Computed values

Compound; Space group; Case; Theory; Remark; Result
MnNiCu2; I4/mmm; (100) surface, 7.0 Å film; HSE06 hybrid DFT; -; "density of states within about 0.2 eV of the Fermi level 0.251 states/eV per atom; spin polarisation near the Fermi level -11.72 %; largest spin moment on one atom 4.277 μB"
TiWP₂; P3̄m1; Mo_{W} center, 1/9 substitution; HISS; -; density of states within about 0.4 eV of the Fermi level 0.307 states/eV per atom
Fe₆CoGe; R3̄m; Cr_{Fe} center (next to 3 Co, 10 Fe and 1 Ge), 1/24 substitution; DFT (PBEsol); doubtful; "density of states within about 0.4 eV of the Fermi level 0.894 states/eV per atom; spin polarisation near the Fermi level -20.37 %; net spin moment of the cell 55.68 μB; largest spin moment on one atom 2.418 μB"
CsRb2OsO4; I-4m2; -; r2SCAN meta-GGA; -; largest spin moment on one atom 0.467 μB
In₂AlAsSb₂; P3m1; neutral V_{Sb} center (site 3 of 4), 36-atom cell, μ_i = μ_i(pure element); r²SCAN+SOC; doubtful: it includes the strain energy of another functional's geometry; defect formation energy 3.4 eV
Hf₃Co; Cmcm; neutral V_{Co} center, 24-atom supercell, Co-rich conditions; r²SCAN+rVV10; -; defect formation energy 1.4 eV
CaSeO3; P21/c; P substituting for O (site 2 of 3), 1 in 24; vdW-DF-C09; -; "calculated widest gap near the Fermi level 2.197 eV; calculated gap between filled and empty levels 0.803 eV"
TlPO₃; P2₁/c; -; HSE06 hybrid DFT; -; volume 17 Å³ per atom
RbCuO; I4/mmm; Ra substituting for Rb, 1 in 12; HSE06 hybrid DFT; -; "calculated widest gap near the Fermi level 2.486 eV; calculated gap between filled and empty levels 0.000 eV"
LaPtGe3; Fmm2; -; DFT (PBEsol); -; density of states within about 0.4 eV of the Fermi level 0.286 states/eV per atom
K2AgCuF6; I4/mmm; neutral K vacancy, 30-atom cell; r2SCAN meta-GGA; doubtful: the cells may differ in a second way, such as a distortion that only some of them made, so their differences needn't come from the stated change; density of states within about 0.4 eV of the Fermi level 0.295 states/eV per atom
HfZrS4; C2/c; sheet, 1 layer; HISS+SOC; -; electron affinity 5.0 eV
GaAl₂AsSb₂; Cm; (0 1 0)-oriented surface, film thickness 6.4 Å; DFT (PBEsol); -; surface energy 0.7 J/m²
SrCa₄S₅; C2/m; neutral Liᵢ center, 30-atom cell, μ_i = μ_i(pure element); r2SCAN meta-GGA; -; defect formation energy 1.1 eV
PdAsS; P2₁3; P_{S} center, 1/8 substitution; DFT (PBEsol); -; substitution energy 0.2 eV
LiBa2AgP2; P-6m2; (11-20) surface, 8.9 Å film; r2SCAN meta-GGA; -; electron affinity 2.1 eV
HfCo₄Ag; F4̄3m; Cu_{Ag} center, 1/4 substitution; HSE06 hybrid DFT; -; "density of states within about 0.4 eV of the Fermi level 0.397 states/eV per atom; spin polarisation near the Fermi level -14.96 %; net spin moment of the cell 25.89 μB; largest spin moment on one atom 1.963 μB"
Hf₄C₃; R3̄m; (101̄1)-oriented surface, film thickness 14.1 Å; DFT (PBEsol); -; work function 4.4 eV
Fe₂PdNi₆; C2/m; -; DFT (PBEsol); -; "density of states within about 0.2 eV of the Fermi level 1.032 states/eV per atom; spin polarisation near the Fermi level -66.97 %; shear modulus (Hill average) 95.35 GPa; Young's modulus (Hill average) 249.7 GPa; largest spin moment on one atom 2.836 μB; Poisson's ratio (Hill average) 0.309"
ZnIn₂GeO₆; C2/m; neutral V_{Zn} center, 40-atom cell, μ_i = μ_i(pure element); DFT-LDA; doubtful: it includes the strain energy of another functional's geometry; defect formation energy 5.2 eV
WMo₃Cu₂Al₁₀; Cmmm; neutral W_{Mo} center (next to 12 Al), 32-atom supercell; DFT (PBEsol); -; density of states within about 0.4 eV of the Fermi level 0.186 states/eV per atom
Ba₃Pd₃Cu; -; thin film exposing the (001) face, thickness: approx. 15 Å, indexing: ordered cell; DFT-LDA; -; density of states within about 0.2 eV of the Fermi level 0.343 states/eV per atom
FePt₂Ni₂; R3m; (112̄0)-oriented surface, film thickness 6.6 Å; r2SCAN meta-GGA; -; net moment 1.1 μB per atom
Pd₄AgO₈; C2/m; -; DFT (PBEsol); -; density of states within about 0.4 eV of the Fermi level 0.500 states/eV per atom